Relaxed structures from a DFT study of these cases:
- a 2-atom Co cluster on β-Si3N4(10-10) with 4.5 NH2 and 4.5 NH per nm²
- a single Co adatom on β-Si3N4(10-10) with 4.5 NH2 and 4.5 NH per nm²
- a 3-atom Co cluster on β-Si3N4(10-10) with 4.5 NH2 and 4.5 NH per nm²
- a 4-atom Co cluster on β-Si3N4(10-10) with 4.5 NH2 and 4.5 NH per nm²
- a 5-atom Co cluster on β-Si3N4(10-10) with 4.5 NH2 and 4.5 NH per nm²
- a 6-atom Co cluster on β-Si3N4(10-10) with 4.5 NH2 and 4.5 NH per nm²

They can include metastable forms and reference structures, such as a clean host or a free molecule. Learned potentials proposed many of the starting structures, and made any amorphous part.

A slab (CoH30N54Si36, net moment 3 μB), relaxed in r2SCAN+rVV10 with the first 48 atoms held:
121
Lattice="11.5584 0 0 -1.5723 11.451 0 0 0 27.6" pbc="T T F"
H 10.956 0.417 2
H 8.768 2.326 2
H 6.58 4.234 2
H 4.391 6.142 2
H 2.203 8.051 2
H 0.014 9.96 2
H 4.838 0.961 3.159
H 2.649 2.87 3.159
H 0.461 4.778 3.159
H 9.831 6.686 3.159
H 7.642 8.595 3.159
H 5.454 10.504 3.159
Si 10.872 0.317 3.477
Si 8.683 2.225 3.477
Si 6.495 4.134 3.477
Si 4.306 6.042 3.477
Si 2.118 7.951 3.477
Si -0.071 9.859 3.477
N 5.232 0.477 3.956
N 9.247 0.663 3.975
N 3.044 2.386 3.956
N 7.058 2.571 3.975
N 0.855 4.294 3.956
N 4.87 4.48 3.975
N 10.225 6.203 3.956
N 2.681 6.388 3.975
N 8.037 8.111 3.956
N 0.493 8.297 3.975
N 5.848 10.02 3.956
N 9.863 10.205 3.975
N 0.355 1.511 4.179
N 9.725 3.42 4.179
N 7.536 5.328 4.179
N 5.348 7.237 4.179
N 3.159 9.145 4.179
N 0.971 11.054 4.179
Si 1.998 1.186 4.629
Si -0.19 3.095 4.629
Si 9.18 5.004 4.629
Si 6.991 6.912 4.629
Si 4.803 8.82 4.629
Si 2.614 10.729 4.629
Si 6.138 1.516 4.997
Si 3.95 3.425 4.997
Si 1.761 5.333 4.997
Si -0.427 7.242 4.997
Si 8.943 9.15 4.997
Si 6.754 11.059 4.997
N 7.255 0.601 5.938
N 5.07 2.508 5.938
N 2.873 4.408 5.948
N 7.866 10.139 5.946
N 0.684 6.318 5.952
N 10.055 8.23 5.951
N 2.111 1.286 6.357
N -0.093 3.174 6.355
N 9.28 5.074 6.355
N 7.108 6.99 6.356
N 4.933 8.919 6.357
N 2.764 10.861 6.365
Si 3.226 0.348 7.307
Si 1.027 2.254 7.305
Si 10.399 4.156 7.31
Si 8.219 6.062 7.311
Si 6.036 7.973 7.306
Si 3.845 9.889 7.308
Si 7.383 0.736 7.656
Si 5.188 2.654 7.657
Si 2.992 4.547 7.674
Si 0.802 6.452 7.682
Si 10.173 8.361 7.681
Si 7.989 10.269 7.671
N 9.003 0.396 8.134
N 6.812 2.298 8.119
N 4.629 4.214 8.138
N 2.432 6.106 8.167
N 0.242 8.021 8.17
N 9.609 9.934 8.162
N 4.139 1.43 8.333
N 1.976 3.3 8.294
N -0.236 5.226 8.281
N 9.113 7.155 8.289
N 2.941 8.828 8.315
N 6.916 9.074 8.302
N 0.743 10.75 8.322
N 4.771 10.959 8.34
N 0.14 1.224 8.373
N 9.518 3.133 8.398
N 7.337 5.031 8.391
N 5.143 6.935 8.358
Si 3.518 7.277 8.849
Si 1.333 9.195 8.849
Si 10.073 1.548 8.864
H 3.468 1.916 8.928
Si 7.88 3.448 8.862
Si 5.705 5.369 8.868
H 5.361 10.364 8.923
Si -0.864 11.098 8.854
H 1.632 3.441 9.234
H 9.261 6.869 9.246
H 7.217 8.676 9.182
H -0.324 5.131 9.282
Co 5.116 0.327 9.895
N 7.795 3.111 10.541
N 10.03 1.24 10.556
N 5.649 5.112 10.561
N 3.49 7.052 10.555
N 1.323 8.946 10.551
N -0.853 10.851 10.554
H 6.86 3.093 10.931
H 2.593 7.332 10.945
H 9.112 1.404 10.957
H 4.774 5.387 10.993
H 4.206 7.581 11.041
H 0.412 9.136 10.956
H 2.007 9.534 11.029
H 9.832 11.098 11.004
H -0.075 11.282 11.043
H 10.722 1.731 11.108
H 6.427 5.462 11.101
H 8.412 3.623 11.157

A slab (CoH30N54Si36, net moment 3 μB), relaxed in r2SCAN+rVV10 with the first 48 atoms held:
121
Lattice="11.5584 0 0 -1.5723 11.451 0 0 0 27.6" pbc="T T F"
H 10.956 0.417 2
H 8.768 2.326 2
H 6.58 4.234 2
H 4.391 6.142 2
H 2.203 8.051 2
H 0.014 9.96 2
H 4.838 0.961 3.159
H 2.649 2.87 3.159
H 0.461 4.778 3.159
H 9.831 6.686 3.159
H 7.642 8.595 3.159
H 5.454 10.504 3.159
Si 10.872 0.317 3.477
Si 8.683 2.225 3.477
Si 6.495 4.134 3.477
Si 4.306 6.042 3.477
Si 2.118 7.951 3.477
Si -0.071 9.859 3.477
N 5.232 0.477 3.956
N 9.247 0.663 3.975
N 3.044 2.386 3.956
N 7.058 2.571 3.975
N 0.855 4.294 3.956
N 4.87 4.48 3.975
N 10.225 6.203 3.956
N 2.681 6.388 3.975
N 8.037 8.111 3.956
N 0.493 8.297 3.975
N 5.848 10.02 3.956
N 9.863 10.205 3.975
N 0.355 1.511 4.179
N 9.725 3.42 4.179
N 7.536 5.328 4.179
N 5.348 7.237 4.179
N 3.159 9.145 4.179
N 0.971 11.054 4.179
Si 1.998 1.186 4.629
Si -0.19 3.095 4.629
Si 9.18 5.004 4.629
Si 6.991 6.912 4.629
Si 4.803 8.82 4.629
Si 2.614 10.729 4.629
Si 6.138 1.516 4.997
Si 3.95 3.425 4.997
Si 1.761 5.333 4.997
Si -0.427 7.242 4.997
Si 8.943 9.15 4.997
Si 6.754 11.059 4.997
N 7.252 0.599 5.944
N 5.063 2.506 5.943
N 2.876 4.421 5.949
N 0.691 6.329 5.95
N 10.056 8.234 5.946
N 7.868 10.144 5.946
N 2.113 1.264 6.353
N -0.069 3.178 6.359
N 9.302 5.086 6.361
N 7.117 6.992 6.361
N 4.931 8.907 6.358
N 2.739 10.816 6.353
Si 3.241 0.352 7.306
Si 1.056 2.259 7.311
Si 10.429 4.172 7.313
Si 8.244 6.083 7.315
Si 6.059 8 7.309
Si 3.866 9.908 7.306
Si 7.385 0.735 7.667
Si 5.19 2.632 7.665
Si 2.996 4.547 7.675
Si 0.814 6.463 7.678
Si 10.184 8.374 7.671
Si 7.998 10.285 7.672
N 9.021 0.414 8.143
N 6.831 2.316 8.126
N 4.642 4.218 8.134
N 0.262 8.042 8.143
N 9.632 9.951 8.144
N 2.452 6.127 8.173
N 4.145 1.432 8.272
N 1.952 3.343 8.297
N -0.231 5.254 8.304
N 9.144 7.16 8.307
N 6.963 9.067 8.303
N 4.778 10.975 8.284
N 0.168 1.229 8.384
N 9.538 3.146 8.394
N 7.353 5.047 8.4
N 5.163 6.957 8.378
N 2.971 8.872 8.369
N 0.781 10.773 8.379
Si 7.9 3.456 8.848
Si 5.715 5.381 8.814
Si 3.528 7.305 8.841
Si 10.099 1.564 8.862
Si 1.339 9.199 8.853
Si -0.848 11.103 8.857
H 2.193 3.001 9.221
H 0.085 4.838 9.171
H 9.488 6.731 9.156
H 7.299 8.641 9.156
H 4.976 10.652 9.22
H 4.188 1.252 9.268
N 7.794 3.159 10.538
N 10.063 1.295 10.568
N 5.538 5.162 10.572
N 3.534 7.119 10.571
N 1.284 8.921 10.556
N -0.894 10.83 10.562
H 6.894 2.905 10.94
H 4.834 5.848 10.9
H 0.37 9.157 10.934
H 9.172 1.552 10.976
H 2.597 7.178 10.958
H 4.075 7.85 11.023
H 9.754 11.048 10.956
H 10.8 1.765 11.079
Co 4.534 3.457 11.084
H 6.402 5.28 11.088
H 1.975 9.443 11.084
H -0.193 11.345 11.082
H 8.349 3.691 11.192

A slab (CoH30N54Si36, net moment 3 μB), relaxed in r2SCAN+rVV10 with the first 48 atoms held:
121
Lattice="11.5584 0 0 -1.5723 11.451 0 0 0 27.6" pbc="T T F"
H 10.956 0.417 2
H 8.768 2.326 2
H 6.58 4.234 2
H 4.391 6.142 2
H 2.203 8.051 2
H 0.014 9.96 2
H 4.838 0.961 3.159
H 2.649 2.87 3.159
H 0.461 4.778 3.159
H 9.831 6.686 3.159
H 7.642 8.595 3.159
H 5.454 10.504 3.159
Si 10.872 0.317 3.477
Si 8.683 2.225 3.477
Si 6.495 4.134 3.477
Si 4.306 6.042 3.477
Si 2.118 7.951 3.477
Si -0.071 9.859 3.477
N 5.232 0.477 3.956
N 9.247 0.663 3.975
N 3.044 2.386 3.956
N 7.058 2.571 3.975
N 0.855 4.294 3.956
N 4.87 4.48 3.975
N 10.225 6.203 3.956
N 2.681 6.388 3.975
N 8.037 8.111 3.956
N 0.493 8.297 3.975
N 5.848 10.02 3.956
N 9.863 10.205 3.975
N 0.355 1.511 4.179
N 9.725 3.42 4.179
N 7.536 5.328 4.179
N 5.348 7.237 4.179
N 3.159 9.145 4.179
N 0.971 11.054 4.179
Si 1.998 1.186 4.629
Si -0.19 3.095 4.629
Si 9.18 5.004 4.629
Si 6.991 6.912 4.629
Si 4.803 8.82 4.629
Si 2.614 10.729 4.629
Si 6.138 1.516 4.997
Si 3.95 3.425 4.997
Si 1.761 5.333 4.997
Si -0.427 7.242 4.997
Si 8.943 9.15 4.997
Si 6.754 11.059 4.997
N 7.252 0.593 5.946
N 5.061 2.503 5.944
N 2.878 4.419 5.947
N 7.869 10.141 5.947
N 0.693 6.333 5.953
N 10.063 8.237 5.951
N 2.114 1.28 6.353
N -0.073 3.188 6.359
N 9.298 5.094 6.359
N 7.112 7.001 6.359
N 4.923 8.91 6.354
N 2.724 10.814 6.351
Si 3.242 0.369 7.298
Si 1.052 2.274 7.308
Si 10.42 4.183 7.315
Si 8.236 6.09 7.316
Si 6.051 8.002 7.31
Si 3.864 9.911 7.299
Si 7.384 0.729 7.67
Si 5.19 2.63 7.665
Si 3.009 4.547 7.673
Si 0.825 6.46 7.682
Si 10.188 8.373 7.679
Si 7.998 10.287 7.672
N 9.024 0.419 8.146
N 6.827 2.305 8.131
N 4.65 4.209 8.142
N 9.636 9.955 8.141
N 2.468 6.124 8.157
N 0.273 8.042 8.174
N 4.137 1.438 8.29
N 1.957 3.346 8.301
N -0.221 5.252 8.301
N 9.155 7.157 8.294
N 6.962 9.075 8.278
N 4.764 10.981 8.278
N 0.159 1.246 8.378
N 9.52 3.161 8.394
N 7.341 5.062 8.402
N 5.157 6.972 8.388
N 2.962 8.877 8.36
N 0.765 10.793 8.364
Si 7.876 3.473 8.843
Si 5.691 5.394 8.845
Si 1.341 9.24 8.821
Si -0.864 11.121 8.843
Si 10.089 1.582 8.861
Si 3.514 7.316 8.851
H 4.293 1.116 9.244
H 2.255 2.936 9.176
H 0.071 4.848 9.18
H 9.387 6.802 9.21
H 6.999 8.876 9.267
H 4.673 10.87 9.282
N 7.708 3.153 10.531
N 5.411 5.252 10.548
N 10.059 1.339 10.572
N 3.297 7.257 10.568
N 1.339 9.231 10.593
N -0.916 10.86 10.553
H 6.895 2.649 10.85
H 5.401 4.31 10.911
H 3.65 6.383 10.946
H 1.703 8.335 10.933
H 0.393 9.417 10.938
H 9.716 11.04 10.931
H 9.184 1.654 10.979
H 10.817 1.798 11.062
H 3.782 8.01 11.053
H -0.253 11.427 11.077
H 8.034 3.803 11.229
H 5.982 5.826 11.156
Co 2.545 10.719 11.259

A slab (CoH30N54Si36, net moment 3 μB), relaxed in r2SCAN+rVV10 with the first 48 atoms held:
121
Lattice="11.5584 0 0 -1.5723 11.451 0 0 0 27.6" pbc="T T F"
H 10.956 0.417 2
H 8.768 2.326 2
H 6.58 4.234 2
H 4.391 6.142 2
H 2.203 8.051 2
H 0.014 9.96 2
H 4.838 0.961 3.159
H 2.649 2.87 3.159
H 0.461 4.778 3.159
H 9.831 6.686 3.159
H 7.642 8.595 3.159
H 5.454 10.504 3.159
Si 10.872 0.317 3.477
Si 8.683 2.225 3.477
Si 6.495 4.134 3.477
Si 4.306 6.042 3.477
Si 2.118 7.951 3.477
Si -0.071 9.859 3.477
N 5.232 0.477 3.956
N 9.247 0.663 3.975
N 3.044 2.386 3.956
N 7.058 2.571 3.975
N 0.855 4.294 3.956
N 4.87 4.48 3.975
N 10.225 6.203 3.956
N 2.681 6.388 3.975
N 8.037 8.111 3.956
N 0.493 8.297 3.975
N 5.848 10.02 3.956
N 9.863 10.205 3.975
N 0.355 1.511 4.179
N 9.725 3.42 4.179
N 7.536 5.328 4.179
N 5.348 7.237 4.179
N 3.159 9.145 4.179
N 0.971 11.054 4.179
Si 1.998 1.186 4.629
Si -0.19 3.095 4.629
Si 9.18 5.004 4.629
Si 6.991 6.912 4.629
Si 4.803 8.82 4.629
Si 2.614 10.729 4.629
Si 6.138 1.516 4.997
Si 3.95 3.425 4.997
Si 1.761 5.333 4.997
Si -0.427 7.242 4.997
Si 8.943 9.15 4.997
Si 6.754 11.059 4.997
N 7.251 0.596 5.946
N 5.062 2.505 5.949
N 2.875 4.413 5.946
N 0.686 6.326 5.942
N 10.063 8.242 5.951
N 7.874 10.146 5.95
N 2.109 1.266 6.353
N -0.071 3.185 6.354
N 9.304 5.096 6.357
N 7.112 7.001 6.359
N 4.926 8.912 6.356
N 2.736 10.818 6.355
Si 3.251 0.368 7.303
Si 1.057 2.274 7.3
Si 10.421 4.175 7.307
Si 8.235 6.086 7.311
Si 6.047 7.997 7.313
Si 3.863 9.905 7.31
Si 7.378 0.739 7.671
Si 5.192 2.647 7.677
Si 3.006 4.538 7.672
Si 0.81 6.447 7.663
Si 10.188 8.367 7.679
Si 7.998 10.279 7.679
N 9.016 0.407 8.143
N 6.831 2.32 8.137
N 2.444 6.115 8.131
N 4.641 4.228 8.158
N 0.271 8.024 8.152
N 9.643 9.948 8.172
N 4.144 1.444 8.28
N 1.948 3.345 8.296
N -0.236 5.248 8.308
N 9.15 7.155 8.303
N 6.968 9.06 8.293
N 4.771 10.977 8.281
N 0.152 1.244 8.362
N 9.53 3.145 8.375
N 7.345 5.054 8.38
N 5.144 6.97 8.386
N 2.968 8.87 8.386
N 0.781 10.777 8.368
Si 10.081 1.571 8.844
Si 3.503 7.282 8.831
Si 1.326 9.208 8.834
Si -0.844 11.142 8.823
Si 7.899 3.474 8.85
Si 5.716 5.392 8.861
H 0.135 4.782 9.127
H 9.487 6.717 9.15
H 2.137 3.001 9.236
H 7.206 8.698 9.205
H 4.06 1.331 9.285
H 4.841 10.755 9.262
N 3.325 6.978 10.518
N 10.035 1.311 10.553
N 7.841 3.196 10.554
N 5.695 5.152 10.57
N 1.091 9.115 10.552
N -0.853 11.125 10.592
H 9.112 1.503 10.931
H 6.928 3.404 10.947
H 2.557 6.42 10.852
H 1.21 8.192 10.943
H -0.479 10.232 10.925
H 9.759 11.303 10.939
H 4.814 5.415 10.995
H 10.709 1.869 11.072
H 8.541 3.692 11.091
H 6.443 5.622 11.063
H 1.655 9.762 11.095
H 3.687 7.592 11.231
Co 1.918 1.147 11.308

A slab (CoH30N54Si36, net moment 3 μB), relaxed in PBEsol with the first 48 atoms held:
121
Lattice="11.5584 0 0 -1.5723 11.451 0 0 0 27.6" pbc="T T F"
H 10.956 0.417 2
H 8.768 2.326 2
H 6.58 4.234 2
H 4.391 6.142 2
H 2.203 8.051 2
H 0.014 9.96 2
H 4.838 0.961 3.159
H 2.649 2.87 3.159
H 0.461 4.778 3.159
H 9.831 6.686 3.159
H 7.642 8.595 3.159
H 5.454 10.504 3.159
Si 10.872 0.317 3.477
Si 8.683 2.225 3.477
Si 6.495 4.134 3.477
Si 4.306 6.042 3.477
Si 2.118 7.951 3.477
Si -0.071 9.859 3.477
N 5.232 0.477 3.956
N 9.247 0.663 3.975
N 3.044 2.386 3.956
N 7.058 2.571 3.975
N 0.855 4.294 3.956
N 4.87 4.48 3.975
N 10.225 6.203 3.956
N 2.681 6.388 3.975
N 8.037 8.111 3.956
N 0.493 8.297 3.975
N 5.848 10.02 3.956
N 9.863 10.205 3.975
N 0.355 1.511 4.179
N 9.725 3.42 4.179
N 7.536 5.328 4.179
N 5.348 7.237 4.179
N 3.159 9.145 4.179
N 0.971 11.054 4.179
Si 1.998 1.186 4.629
Si -0.19 3.095 4.629
Si 9.18 5.004 4.629
Si 6.991 6.912 4.629
Si 4.803 8.82 4.629
Si 2.614 10.729 4.629
Si 6.138 1.516 4.997
Si 3.95 3.425 4.997
Si 1.761 5.333 4.997
Si -0.427 7.242 4.997
Si 8.943 9.15 4.997
Si 6.754 11.059 4.997
N 7.25 0.592 5.953
N 5.061 2.503 5.952
N 2.88 4.421 5.953
N 0.695 6.335 5.957
N 10.064 8.241 5.956
N 7.869 10.143 5.953
N 2.122 1.285 6.358
N -0.066 3.193 6.365
N 9.303 5.096 6.366
N 7.119 7 6.366
N 4.933 8.913 6.359
N 2.732 10.818 6.356
Si 3.251 0.376 7.309
Si 1.061 2.281 7.318
Si 10.429 4.189 7.328
Si 8.244 6.094 7.331
Si 6.06 8.005 7.323
Si 3.873 9.917 7.309
Si 7.391 0.733 7.682
Si 5.194 2.632 7.679
Si 3.013 4.552 7.683
Si 0.829 6.466 7.691
Si 10.193 8.377 7.69
Si 8.005 10.292 7.683
N 6.833 2.311 8.15
N 9.033 0.425 8.159
N 4.653 4.212 8.161
N 2.473 6.13 8.171
N 0.279 8.048 8.186
N 9.642 9.96 8.16
N 4.133 1.446 8.321
N 1.96 3.352 8.334
N -0.211 5.253 8.333
N 9.167 7.154 8.325
N 6.974 9.073 8.302
N 4.768 10.986 8.299
N 0.171 1.252 8.398
N 9.531 3.169 8.42
N 7.352 5.069 8.434
N 5.168 6.978 8.416
N 2.973 8.881 8.378
N 0.775 10.8 8.383
Si 1.352 9.245 8.845
Si 10.099 1.586 8.886
Si 7.885 3.476 8.87
Si 5.697 5.396 8.873
Si 3.521 7.32 8.878
Si -0.854 11.126 8.871
H 2.363 2.86 9.135
H 0.198 4.761 9.131
H 9.524 6.704 9.17
H 4.331 1.071 9.263
H 7.126 8.778 9.265
H 4.71 10.832 9.312
N 10.065 1.337 10.604
N 7.719 3.135 10.564
N 5.402 5.253 10.583
N 3.294 7.267 10.602
N 1.339 9.234 10.621
N -0.898 10.873 10.59
H 6.885 2.631 10.866
H 5.377 4.296 10.935
H 0.376 9.454 10.949
H 9.17 1.679 10.982
H 3.683 6.387 10.972
H 1.707 8.322 10.959
H 9.728 11.109 10.961
H 10.817 1.836 11.087
H 3.773 8.043 11.076
H -0.204 11.44 11.096
H 5.994 5.819 11.193
Co 2.554 10.719 11.191
H 8.027 3.802 11.268

A slab (CoH30N54Si36, net moment 3 μB), relaxed in rev-vdW-DF2 with the first 48 atoms held:
121
Lattice="11.5584 0 0 -1.5723 11.451 0 0 0 27.6" pbc="T T F"
H 10.956 0.417 2
H 8.768 2.326 2
H 6.58 4.234 2
H 4.391 6.142 2
H 2.203 8.051 2
H 0.014 9.96 2
H 4.838 0.961 3.159
H 2.649 2.87 3.159
H 0.461 4.778 3.159
H 9.831 6.686 3.159
H 7.642 8.595 3.159
H 5.454 10.504 3.159
Si 10.872 0.317 3.477
Si 8.683 2.225 3.477
Si 6.495 4.134 3.477
Si 4.306 6.042 3.477
Si 2.118 7.951 3.477
Si -0.071 9.859 3.477
N 5.232 0.477 3.956
N 9.247 0.663 3.975
N 3.044 2.386 3.956
N 7.058 2.571 3.975
N 0.855 4.294 3.956
N 4.87 4.48 3.975
N 10.225 6.203 3.956
N 2.681 6.388 3.975
N 8.037 8.111 3.956
N 0.493 8.297 3.975
N 5.848 10.02 3.956
N 9.863 10.205 3.975
N 0.355 1.511 4.179
N 9.725 3.42 4.179
N 7.536 5.328 4.179
N 5.348 7.237 4.179
N 3.159 9.145 4.179
N 0.971 11.054 4.179
Si 1.998 1.186 4.629
Si -0.19 3.095 4.629
Si 9.18 5.004 4.629
Si 6.991 6.912 4.629
Si 4.803 8.82 4.629
Si 2.614 10.729 4.629
Si 6.138 1.516 4.997
Si 3.95 3.425 4.997
Si 1.761 5.333 4.997
Si -0.427 7.242 4.997
Si 8.943 9.15 4.997
Si 6.754 11.059 4.997
N 7.252 0.593 5.955
N 5.061 2.503 5.954
N 2.878 4.419 5.958
N 0.694 6.334 5.963
N 10.063 8.238 5.961
N 7.869 10.142 5.956
N 2.114 1.282 6.362
N -0.073 3.189 6.37
N 9.298 5.095 6.37
N 7.113 7.002 6.37
N 4.924 8.911 6.364
N 2.725 10.816 6.361
Si 3.251 0.381 7.318
Si 1.061 2.284 7.329
Si 10.429 4.193 7.336
Si 8.245 6.1 7.338
Si 6.06 8.012 7.332
Si 3.873 9.922 7.319
Si 7.398 0.744 7.686
Si 5.203 2.645 7.682
Si 3.023 4.562 7.69
Si 0.838 6.476 7.699
Si 10.202 8.388 7.696
Si 8.012 10.302 7.688
N 6.845 2.326 8.148
N 9.043 0.439 8.162
N 4.668 4.229 8.16
N 2.486 6.144 8.175
N 0.292 8.063 8.195
N 9.654 9.975 8.157
N 4.147 1.452 8.317
N 1.967 3.361 8.327
N -0.211 5.267 8.327
N 9.165 7.171 8.32
N 6.973 9.089 8.304
N 4.775 10.995 8.304
N 0.179 1.269 8.433
N 9.539 3.184 8.45
N 5.177 6.994 8.443
N 2.982 8.899 8.411
N 0.784 10.817 8.416
N 7.361 5.085 8.459
Si 10.102 1.597 8.911
Si 7.889 3.487 8.892
Si 5.704 5.409 8.895
Si 3.527 7.331 8.899
Si 1.357 9.258 8.873
Si -0.851 11.136 8.891
H 2.251 2.957 9.219
H 0.07 4.867 9.221
H 4.28 1.141 9.287
H 9.384 6.823 9.252
H 7 8.894 9.303
H 4.672 10.888 9.317
N 10.049 1.329 10.629
N 7.699 3.138 10.583
N 5.4 5.243 10.603
N 3.289 7.252 10.624
N -0.925 10.853 10.609
N 1.345 9.244 10.654
H 6.872 2.623 10.882
H 9.154 1.64 11.02
H 5.378 4.287 10.953
H 3.637 6.359 10.992
H 1.708 8.338 10.998
H 0.386 9.438 10.993
H 9.69 11.031 10.971
H 10.797 1.804 11.139
H 3.785 7.998 11.125
H -0.271 11.432 11.149
H 5.972 5.81 11.23
H 8.012 3.787 11.3
Co 2.556 10.753 11.316

A slab (Co2H30N54Si36, net moment 4 μB), relaxed in r2SCAN+rVV10 with the first 48 atoms held:
122
Lattice="11.5584 0 0 -1.5723 11.451 0 0 0 27.6" pbc="T T F"
H 10.956 0.417 2
H 8.768 2.326 2
H 6.58 4.234 2
H 4.391 6.142 2
H 2.203 8.051 2
H 0.014 9.96 2
H 4.838 0.961 3.159
H 2.649 2.87 3.159
H 0.461 4.778 3.159
H 9.831 6.686 3.159
H 7.642 8.595 3.159
H 5.454 10.504 3.159
Si 10.872 0.317 3.477
Si 8.683 2.225 3.477
Si 6.495 4.134 3.477
Si 4.306 6.042 3.477
Si 2.118 7.951 3.477
Si -0.071 9.859 3.477
N 5.232 0.477 3.956
N 9.247 0.663 3.975
N 3.044 2.386 3.956
N 7.058 2.571 3.975
N 0.855 4.294 3.956
N 4.87 4.48 3.975
N 10.225 6.203 3.956
N 2.681 6.388 3.975
N 8.037 8.111 3.956
N 0.493 8.297 3.975
N 5.848 10.02 3.956
N 9.863 10.205 3.975
N 0.355 1.511 4.179
N 9.725 3.42 4.179
N 7.536 5.328 4.179
N 5.348 7.237 4.179
N 3.159 9.145 4.179
N 0.971 11.054 4.179
Si 1.998 1.186 4.629
Si -0.19 3.095 4.629
Si 9.18 5.004 4.629
Si 6.991 6.912 4.629
Si 4.803 8.82 4.629
Si 2.614 10.729 4.629
Si 6.138 1.516 4.997
Si 3.95 3.425 4.997
Si 1.761 5.333 4.997
Si -0.427 7.242 4.997
Si 8.943 9.15 4.997
Si 6.754 11.059 4.997
N 7.254 0.599 5.947
N 5.073 2.508 5.947
N 2.87 4.415 5.941
N 0.687 6.328 5.946
N 10.058 8.238 5.946
N 7.868 10.139 5.939
N 2.109 1.266 6.354
N -0.058 3.186 6.357
N 9.304 5.092 6.362
N 7.114 6.999 6.361
N 4.933 8.92 6.362
N 2.722 10.805 6.352
Si 3.242 0.356 7.307
Si 1.065 2.269 7.311
Si 10.44 4.182 7.305
Si 8.248 6.1 7.311
Si 6.052 8.001 7.314
Si 3.859 9.909 7.313
Si 7.374 0.73 7.672
Si 5.186 2.635 7.677
Si 2.999 4.556 7.663
Si 0.817 6.471 7.672
Si 10.191 8.378 7.671
Si 8.001 10.273 7.659
N 9.021 0.4 8.116
N 4.644 4.234 8.096
N 2.455 6.137 8.143
N 0.265 8.048 8.145
N 9.635 9.957 8.144
N 6.841 2.316 8.175
N 4.14 1.437 8.272
N 1.958 3.352 8.303
N -0.226 5.258 8.306
N 9.158 7.161 8.308
N 6.979 9.059 8.285
N 4.762 10.984 8.285
N 0.165 1.242 8.388
N 9.545 3.135 8.366
N 7.351 5.066 8.394
N 5.165 6.965 8.394
N 2.969 8.873 8.381
N 0.777 10.78 8.383
Si 10.082 1.554 8.815
Si 7.918 3.499 8.83
Si 5.704 5.376 8.816
Si 3.526 7.3 8.852
Si 1.34 9.206 8.86
Si -0.848 11.113 8.851
H 0.128 4.816 9.145
H 9.536 6.704 9.128
H 2.249 2.969 9.195
H 7.207 8.708 9.203
H 4.176 1.278 9.287
H 4.522 11.037 9.269
N 9.848 1.336 10.519
N 5.557 5.056 10.544
N 7.829 3.41 10.589
N 3.484 7.029 10.563
N 1.299 8.931 10.564
N -0.889 10.845 10.558
H 9.322 0.539 10.842
H 8.455 2.673 10.92
Co 5.822 3.002 10.883
H 4.642 5.404 10.85
H 2.56 7.221 10.941
H 8.14 4.277 11.02
H 0.389 9.154 10.953
H 9.769 10.918 11.005
H 6.245 5.568 11.095
H 4.137 7.614 11.073
H 1.989 9.477 11.072
H -0.205 11.37 11.093
H 10.549 1.62 11.186
Co 4.663 1.294 11.707
